Calculations on HfTaN2 (No. 12) (constrained to the HfMoN2 lattice) with DFT (PBEsol) yield a mean nearest-neighbour distance of 2.202 Å and a mean bond length between the Ta site and its 6 nearest neighbours of 2.209 Å.
Calculations on Pd2Cu3 (No. 123) ([110]–[001] shear strain: +2.25%) with DFT (LDA) yield a mean nearest-neighbour distance of 2.481 Å, a shortest Pd–neighbor distance in the first coordination shell of 2.512 Å and a distance from palladium to the furthest atom in its first coordination sphere of 2.939 Å.
Calculations on Cd6SeSTe4 (No. 143) (+2.4% strain along the [1-100] axis, no transverse cell relaxation) with DFT (r2SCAN) yield a mean nearest-neighbour distance of 2.708 Å, a shortest S–neighbor distance in the first coordination shell of 2.573 Å and a distance from sulfur to the furthest atom in its first coordination sphere of 2.626 Å.
With DFT (PBEsol), we obtain for D019 Ti3Sn (No. 194) ([11-20]–[0001] shear strain: +3%) a mean nearest-neighbour distance of 2.831 Å, a shortest Ti–neighbor distance in the first coordination shell of 2.807 Å and a distance from titanium to the furthest atom in its first coordination sphere of 2.969 Å.
With DFT (PBE), we obtain for a sheet of Ga2STe2 a mean nearest-neighbour distance of 2.651 Å, a geometric thickness (center to center of the outermost atoms) of 6.594 Å, a lattice parameter a of 3.841 Å and a mean first-shell distance at the Ga site of 2.694 Å.
With DFT (PBEsol), we obtain for a two-dimensional crystal of NbSSe (biaxially strained in plane by +3%) a mean nearest-neighbour distance of 2.522 Å, a geometric thickness (center to center of the outermost atoms) of 3.153 Å, a shortest S–neighbor distance in the first coordination shell of 2.473 Å and a distance from sulfur to the furthest atom in its first coordination sphere of 2.473 Å.
With DFT (PBEsol), we obtain for TiCo2Ga (No. 123) (constrained to the TiCo2Al lattice) a mean nearest-neighbour distance of 2.493 Å and a mean bond length between the Ga site and its 8 nearest neighbours of 2.493 Å.
With DFT (PBEsol), we obtain for In4AlSb5 (Imm2) (+1.12% shear strain between [100] and [001]) a mean nearest-neighbour distance of 2.759 Å, a shortest Al–neighbor distance in the first coordination shell of 2.673 Å and a distance from aluminum to the furthest atom in its first coordination sphere of 2.717 Å.
With DFT (PBEsol), we obtain for HgGaSn2O6 (R3) (+3% biaxial strain in the (0001) plane, other dimensions held) a mean nearest-neighbour distance of 2.117 Å, a shortest O–neighbor distance in the first coordination shell of 2.027 Å and a distance from oxygen to the furthest atom in its first coordination sphere of 2.293 Å.
Calculations on InSbTe3 (No. 5) (constrained to the BiSbTe3 lattice) with DFT (LDA) yield a mean nearest-neighbour distance of 2.893 Å and a mean bond length between the In site and its 6 nearest neighbours of 3.075 Å.
Calculations on α-Ti (No. 194) (-2.4% (0001) biaxial strain, out-of-plane dimension fixed) with DFT (PBE) yield a mean nearest-neighbour distance of 2.855 Å, a shortest Ti–neighbor distance in the first coordination shell of 2.855 Å and a distance from titanium to the furthest atom in its first coordination sphere of 2.868 Å.
Calculations on In3GaO6 (No. 146) (+2.4% (0001) biaxial strain, out-of-plane dimension fixed) with DFT (PBE) yield a mean nearest-neighbour distance of 2.112 Å, a shortest O–neighbor distance in the first coordination shell of 2.029 Å and a distance from oxygen to the furthest atom in its first coordination sphere of 2.355 Å.